CH₃N(CH₃)CH₂C(CH₃)O on Al/Ni-terminated NiAl(110) + 2.4 dmap/nm² precoverage, 1.64 nm² cell, dmap: 1-dimethylamino-2-propoxide | rev-vdW-DF2 (remark: the layer has a lower arrangement that the search missed) | longest C-C bond length within the adsorbate 1.52 Å | C-O bond length within the adsorbate 1.22 Å | longest C-N bond length within the adsorbate 1.46 Å